Computed values

r²SCAN predicts that SrNiZn [Pnma] has a fractional area of the dominant set of symmetry-equivalent faces on the Wulff polyhedron of 51 % and a flatness of the Wulff construction of 1.02.
r²SCAN predicts that LiCa2Ge2 [C2/m] has a mass per unit volume of 3.36 g/cc, a formation energy with respect to competing phases of 20 meV per atom, a crystal binding energy relative to isolated atoms of 3.34 eV per atom and an electronic density of states at the Fermi level N(EF) of 0.37 per eV per atom.
r2SCAN (on a learned potential's structures, which DFT didn't relax again where its forces were small, with any size correction from that potential's own relaxations) gives rubidium tetrafluoroaluminate [Pmmn, No. 59] (remark: here with no correction for the supercell's size) a migration barrier Em for 3D F diffusion by the vacancy mechanism of 1.035 eV.
r2SCAN+rVV10 gives the (001) facet of Cu1 Rb2 S4 Ta1 [Fddd, No. 70] a γ_surf of 0.2 J m-2.
HSE gives Ba1 O7 Rb2 Ta2 [I4/mmm, No. 139] a computed bandgap of 3.6 eV.
r²SCAN predicts that As7 C8 Co1 Ti16 [Amm2, No. 38] has a mass per unit volume of 5.67 g/cc, a formation energy with respect to competing phases of 78 meV per atom, a crystal binding energy relative to isolated atoms of 5.95 eV per atom and an electronic density of states at the Fermi level N(EF) of 0.50 per eV per atom.
r²SCAN predicts that the (310) facet of Cu1 Nb2 Si2 [P4/mbm, No. 127] has a work function of 4.3 eV.
r2SCAN+rVV10 gives zinc sulfide [P6_222, No. 180] a ΔHf of -0.8 eV per atom. When ZnS (phase not stated) is measured, the formation enthalpy is -206 kJ/mol (298 K).
r2SCANh predicts that Al1 Bi24 Ga7 O48 [Cm, No. 8] has a magnetic moment per atom of 0.0 μ_B/atom.
r²SCAN predicts that Ga8 Pd16 Rh1 Zr7 [Fm-3m, No. 225] (without spin polarization) has a mass per unit volume of 9.60 g/cc, a crystal binding energy relative to isolated atoms of 4.85 eV per atom and an electronic density of states at the Fermi level N(EF) of 0.694 per eV per atom.
r²SCAN predicts that AuF [Fm-3m] has an average volume per atom of 15 Å³ per atom.
learned potential, on a structure that it relaxed and DFT didn't predicts that the (010) facet of O13 Ti10 [C2/m, No. 12] (slab: large) has a MLIP adsorption energy of H (MLIP-relaxed structure, no DFT relaxation) of 0.021 eV.